DFT results

## (110)-oriented HfTi3C2N2 surface [P4mm, #99], 10.9 Å film
r²SCAN+SOC results
E_vac − E_F: 3.23 eV

## (110)-oriented Y5PtAu4 surface [P4/mmm, #123], 5.0 Å film
GGA-PBEsol results
E_vac − E_F: 3.30 eV

## (100)-oriented BaIrRhB2 surface [I-4m2, #119], 5.8 Å film
MS-B86bl results
E_vac − E_F: 3.62 eV

## (110)-oriented Y2PdGe surface [Amm2, #38], 11.5 Å film
HSE12 results
E_vac − E_F: 3.76 eV

## (110)-oriented Pt3Sb2 surface [Ibam, #72], 16.7 Å film
HSE results
E_vac − E_F: 4.66 eV

## (100)-oriented Pt5Cu2Ga surface [Pbam, #55], 5.4 Å film
BEEF-vdW results
E_vac − E_F: 5.26 eV

## TiTa2Si2 [P4/mbm], (100) surface, 9.9 Å film
optB88-vdW results
E_vac − E_F: 4.49 eV

## BaIrO3 [P63mc], (10-10) surface, 19.8 Å film
HSEsol results
E_vac − E_F: 3.49 eV

## LaAg2Zn [R-3m], (11-20) surface, 11.4 Å film
LDA results
E_vac − E_F: 3.94 eV

## (110)-oriented Mo2RhNi surface [Pmmm, #47], 11.0 Å film
TASK results
E_vac − E_F: 4.54 eV

## (001)-oriented V10Mn surface [C2/m, #12], 14.6 Å film
r²SCAN+rVV10 results
E_vac − E_F: 4.03 eV

## (10-10)-oriented Sr3InO surface [P6_3/mmc, #194], 12.6 Å film
GGA-PBEsol results
E_vac − E_F: 3.24 eV

## (11-20)-oriented LaSc2NO2 surface [P-3m1, #164], 8.0 Å film
r²SCAN results
E_vac − E_F: 2.53 eV

## CsRh2As2 [I4/mmm], (101) surface, 11.5 Å film
r²SCAN results
E_vac − E_F: 3.89 eV

## (11-20)-oriented RuNi2Cu surface [P-6m2, #187], 5.1 Å film
GGA-PBEsol results
E_vac − E_F: 4.62 eV

## (001)-oriented U2RuC2 surface [I4/mmm, #139], 18.5 Å film
GGA-PBEsol results
E_vac − E_F: 3.25 eV

## (010)-oriented PtSTe surface [P2_1/m, #11], 13.6 Å film
HSE results
E_vac − E_F: 5.09 eV

## Zr2Zn2GaAl, (11-20) film, about 8 Å thick, with Mg for the outermost Al
r²SCAN results
E_vac − E_F: 4.31 eV

## (100)-oriented LaRhSiN surface [P4/nmm, #129], 4.0 Å film
r²SCAN results
E_vac − E_F: 3.08 eV

## (010)-oriented Ti2IrSi2 surface [C2/m, #12], 7.7 Å film
r²SCAN results
E_vac − E_F: 4.58 eV

## (11-20)-oriented Ni5Cu surface [P-6m2, #187], 4.9 Å film
r²SCAN results
E_vac − E_F: 4.29 eV

## V8Ni [I4/mmm], (100) surface, 4.3 Å film
r²SCAN results
remark: doubtful: the cells may be in different spin or electronic states, so their differences needn't come from the stated change
E_vac − E_F: 3.73 eV

## (100)-oriented AgCu2Al surface [Pmmn, #59], 6.4 Å film
r²SCAN+rVV10 results
E_vac − E_F: 4.82 eV

## (100)-oriented Zr8Au surface [I4/mmm, #139], 14.3 Å film
HISS results
E_vac − E_F: 3.42 eV

## (11-20)-oriented Fe4PtNi3 surface [R3m, #160], 5.1 Å film
GGA-PBEsol results
E_vac − E_F: 4.54 eV

## (11-20)-oriented Ta2NbWC2 surface [P3m1, #156], 4.6 Å film
r²SCAN+SOC results
E_vac − E_F: 3.66 eV

## (110)-oriented Sc4PS4 surface [I4/m, #87], 5.8 Å film
GGA-PBEsol results
E_vac − E_F: 3.76 eV

## Sc3Si [Pnma], (010) surface, 12.6 Å film
r²SCAN results
E_vac − E_F: 3.13 eV

## (10-10)-oriented ScNiSn surface [P-62m, #189], 12.3 Å film
r²SCAN+rVV10 results
E_vac − E_F: 3.80 eV

## Nb2W2Mo3 [C2/m], (001) surface, 7.0 Å film
SG4 results
E_vac − E_F: 3.75 eV

## La5ScZn4, (110)-cut slab, about 8 Å thick, with Cd for the outermost Zn
HSE results
E_vac − E_F: 3.36 eV

## ZrCo2P2, (100) film, about 7 Å thick (on the ordered crystal's own axes), with Ni for the outermost Co
GGA-PBEsol results
E_vac − E_F: 4.52 eV